Computed values

Compound  Symmetry  Method  Result
C4H12F2CuN20  P4nc  PBEsol+SOC  total magnetic moment per atom 0.0 μB/atom
Ti5In11  No. 99  GGA-PBEsol  DOS within ~0.4 eV of EF 0.569 states/eV per atom
Rb3Ni2F9  No. 194  PBE+U  length of lattice vector a 6.064 Å; c 14.71 Å
MgHfPt4Ga2  No. 38  GGA-PBEsol  formation energy from the elements -0.8 eV atom⁻¹